First-principles data

| Crystal | Space group | Case | Method | Theoretical smallest valence-to-conduction band gap at the same k-point [eV] | measured |
|---|---|---|---|---|---|
| WMoTe4 | P-6m2 | +3% biaxial strain in (0001), no Poisson relaxation | PBE0@PBE | 1.856 | - |
| Ba8As4OH2 | I4/mmm | +1% strain applied along the [001] axis | AM05 | 0.549 | - |
| Sc3InN4 | Pm-3m | - | RPBE | 0.812 | - |
| Y2Sc2GaN5 | C2/m | on the lattice of Y2Sc2InN5 | r²SCAN | 1.701 | - |
| hexagonal CrSi2 | - | -2.4% strain applied along the [0001] axis | GW (G0W0 from PBE) | 0.614 | unstrained CrSi2 (P6222): smallest direct gap 0.67 eV (optical absorption) |
| CsRbSnF6 | P3m1 | - | GW (G0W0 from PBE) | 9.322 | - |
| NbVO5 | Cm | -0.8% (001) biaxial strain | rSCAN | 2.252 | - |
| Ba2TiO4 | I4/mmm | in the Ba2HfO4 lattice | WC | 1.875 | - |